First-principles data

Compound  Space group  Case  Method  Result
orthorhombic GeSiCSn  I2₁2₁2₁, orthorhombic  arsenic replacing tin, substitution level 1/8  HSE06  calculated widest gap near the Fermi level 0.466 eV; calculated gap between filled and empty levels 0.000 eV
hexagonal HfNbN₂  P6̄m2, hexagonal  -  r²SCAN+SOC  density of states within about 0.4 eV of the Fermi level 0.287 states/eV per atom